At the HSE06 hybrid DFT level, trigonal BiAlBr4 [P31] shows a calculated band-gap energy of 1.95 eV.

According to HSE06 hybrid DFT, CsAuF6 [F-43m] has a calculated band-gap energy of 4.71 eV.